Simulation summary

## Cl6Cs4Pb (R-3c)
r2SCAN+rVV10, quasi-harmonic to first order results
direction-averaged linear expansion coefficient αL(300 K) computed with the r2SCAN functional: 34.7 ×10⁻⁶ K⁻¹
thermodynamic Gruneisen parameter γth at T = 300 K from the r2SCAN meta-GGA: 1.50
isochoric temperature derivative of pressure at 300 K from r2SCAN: 1.64 MPa/K

## TiV2C (Cmcm), neutral C vacancy
r2SCAN with the RPA's correction results
RPA-corrected E_f(VX) for the most electronegative element X: 3.27 eV

## AlO4SmSr (I4mm)
r²SCAN results
K0: 169 GPa

## MoN2Nb (Pmmn)
r²SCAN results
formation enthalpy: -0.79 eV per atom

## Zr3Fe8Al (R3m)
r²SCAN results
formation enthalpy: -0.20 eV per atom

## GaN4PZn2 (I-4), chromium on the gallium site (Cr_Ga)
r2SCAN, against HSE06's band edges results
acceptor ionization energy ΔEA from the valence band edge: 3.23 eV
photon energy ħω_max at the maximum of the defect emission band: 1.65 eV
classical capture barrier: 1.09 eV

## Sr2Ag(AsO4)2 (C2/m)
HSE06 results
calculated bandgap energy: 2.22 eV

## Cu4Ti3 (I4/mmm)
PBEsol results
theoretical density: 7.02 g/cm^3
energy above the convex hull of competing phases: -2 meV/atom
density of states at the Fermi level: 0.50 per eV per atom

## Ni4Cu5 (I4/mmm)
r²SCAN results
maximum atomic magnetic moment μ_max: 0.50 μ_B
volume magnetization μ0M: 0.00 T
Fermi-level spin polarization magnitude: 0.00 %
energy by which FM order is favored over the best competing order: -5 meV per magnetic atom

## Hf2Zn3 (Cmcm)
r²SCAN results
K0: 122 GPa

## HfTi4N4 (I4/m)
r²SCAN results
surface energy of the most stable facet and termination in the N-rich limit: 1.59 J m-2
N-rich-limit work function ϕ of the energetically favoured termination of the easiest-to-form face: 2.80 eV

## Gd2Tl (P6_3/mmc)
r²SCAN results
magnetic moment per atom: 0.00 μ_B/atom